compound & space group & system & functional & remark & E_rel (reference: P3m1 ordering, 14% unlike pairs) [meV per atom] \\
\hline
trigonal magnesium cadmium zinc sulfide MgCd2Zn3S6 & P3m1, #156 & P3m1 atomic arrangement with 29% mixed pairs & PET-MAD-S 1.6+D3(BJ) (machine-learned potential) & - & 2.764 \\
trigonal NbMoSiC3 & P3m1, #156 & P3m1 atomic arrangement with 21% mixed pairs & PET-OMat-S (machine-learned potential) & doubtful: a label or description may not fit the structure that was computed & -12.42 \\